monoclinic MgZn2CdTeSSe2 (space group Pm) / PBEsol+D3(BJ) / MgZn2CdS2Se2–MgZn2CdTe2Se2 mixing energy (Pm endmembers as reference) 20.46 meV atom⁻¹